First-principles data

compound & space group & case & method & remark & result \\
\hline
isolated neutral Ca–Tl atom pair & - & zero of energy at infinitely separated atoms, lowest electronic state obtained & scalar-relativistic r2SCAN & not checked against measurements; lacks spin-orbit coupling, which matters here & E$_{int}$ at R = 1.6 Å 19.23 eV; E$_{int}$ at R = 1.8 Å 9.334 eV; E$_{int}$ at R = 2 Å 4.299 eV; E$_{int}$ at R = 2.2 Å 1.688 eV; E$_{int}$ at R = 2.4 Å 0.370 eV; E$_{int}$ at R = 2.6 Å -0.226 eV \\
indium gallium oxide (amorphous, 3 In per 1 Ga) & - & In atom (bonded to 6 O; to 5 O without the defect; 2.82 Å from the defect) at interstitial H (charge -1; as a hydroxyl; nearest metals In at 2.5 Å, In at 2.5 Å, In at 2.8 Å, In at 3.0 Å and In at 3.1 Å) & LAK on r2SCAN geometries & such values missed their lab check, which had only other elements; a learned potential made the glass; it may ionize in a larger cell; metals trap two of the electrons, and in HSE06 such forms are almost never as stable as charge +1; includes a lasting rearrangement of the glass & ¹¹⁵In quadrupole coupling C_Q (eQV_zz/h) -398 MHz \\
β-silicon nitride & - & germanium-vacancy pair (Ge$_\text{Si}$–V$_\text{N}$), charge -1, on the N site with 3 Si at 1.73 to 1.74 Å, atom: N with 2 Si at 1.69 to 1.70 Å and 1 Ge at 1.89 Å, 1.9 Å from the defect & PBEsol ΔSCF on r2SCAN geometries & such values missed their lab check & ΔE$_B$(N 1s) relative to the same site in the perfect lattice -1.04 eV; N 1s core-level binding energy shift relative to the average over N sites in the perfect crystal -1.32 eV \\
AlB2-type magnesium diboride & #191 & - & r2SCAN + Boltzmann transport with electron-phonon scattering & this method missed its lab check & phonon-limited electrical resistivity along a at 295 K 6.38 uOhm cm; electrical resistivity due to phonon scattering at 295 K, current along c 6.02 uOhm cm; electron-phonon resistivity ρ$_e$-ph at 295 K (inverse of the orientationally averaged conductivity) 6.26 uOhm cm; electron mean free path λ at 295 K, from the ρλ product and the phonon-limited resistivity 15.1 nm \\
In-Ga-Zn oxide (amorphous, 1:1:4 metal atomic ratio) & - & O atom (bonded to 4 Zn; 3.23 Å from the defect) at interstitial H (charge -1; as H on metal; nearest metals Zn at 1.7 Å, In at 2.0 Å, Zn at 2.4 Å, Zn at 3.1 Å and Ga at 3.3 Å) & r2SCAN meta-GGA & such values missed their lab check; a learned potential made the glass; usually not the lowest form at this charge & oxygen-17 quadrupolar coupling C_Q 1.99 MHz; η$_Q$ 0.62 \\
Sr2Cu6P5 & I4/mmm & r2SCAN structure & r2SCAN meta-GGA & - & ballistic conductance per unit area across the (001) plane 0.196 ×10¹⁵ S/m²; ballistic conductance per unit area across the (100) plane 0.263 ×10¹⁵ S/m²; ballistic conductance per unit area across the (110) plane 0.256 ×10¹⁵ S/m²; ballistic conductance per unit area across the (101) plane 0.264 ×10¹⁵ S/m²; ballistic conductance per unit area across the (111) plane 0.256 ×10¹⁵ S/m² \\
clean RuAl(110) slab & - & surface Ru atom (bonded to 6 Al and 4 Ru, and to O and Ru of the adsorbate; 0.1 Å below the adsorbate-free surface's top heavy atom; one of 2 alike) beside reacted RuO4 (split into O2Ru (on Al and Ru) and 2 × O (on Al and Ru)), 1.00 nm⁻² coverage & r2SCAN ΔSCF on r2SCAN+rVV10 geometries & its lab check passed, but had no case like this; other products may be lower & Ru 3d5/2 binding energy shift relative to the substrate peak 0.33 eV; initial-state contribution to the Ru 3d5/2 core-level shift relative to the substrate peak 0.37 eV; final-state term of ΔE$_B$(Ru 3d5/2) relative to the substrate peak -0.04 eV \\
gas-phase ligand exchange Ru(CH3)Cp(CO)2 + BH3 → RuHCp(CO)2 + BH2CH3 & - & - & transition-state theory with Eckart tunneling on PBE0-D3(BJ)//ωB97X-D3(BJ) & not checked against measurements & log10(k$_∞$/cm³ molecule⁻¹ s⁻¹) at 100 °C -23.8; log10(k$_∞$/cm³ molecule⁻¹ s⁻¹) at 200 °C -21.6; log10(k$_∞$/cm³ molecule⁻¹ s⁻¹) at 300 °C -20.1; log10(k$_∞$/cm³ molecule⁻¹ s⁻¹) at 400 °C -19.1 \\